DFT results

ScFe2Ga4 [I4/mmm], at 8 GPa by DFT-PBEsol => volume 13.3 Å³ per atom
C₁₀H₁₂O₈ [P1̄] by DFT (LDA) => computed smallest direct gap 2.964 eV